DFT results

triclinic Ti₄Ta₃MoC₆ (P1, triclinic)
functional: DFT-HSE06
calculated band gap: 0.00 eV